When Nb substituting for Mo in a sheet of ZnMoF6 (1 in 4) is calculated with HSE06, the valence band maximum below the vacuum level is 6.0 eV.